Within HSE06 hybrid DFT, F on O's site next to Ti on Hf's site in HfO2 (space group Pca21) (charge +2, spin 1/2, on the O site with 3 Hf at a mean 2.10 Å, about C1 symmetry, nucleus: Hf with 7 O at 2.11 to 2.22 Å, 2.16 Å from the atom with the most spin) (remark: hardly checked against measurements for such a metal; the electron may be partly the host's own; the isotropic part lacks core polarization) is found to have an isotropic hyperfine coupling constant of ¹⁷⁷Hf of -15.2 MHz and a ¹⁷⁷Hf anisotropic hyperfine parameter b (A∥ = a + 2b) of -0.56 MHz.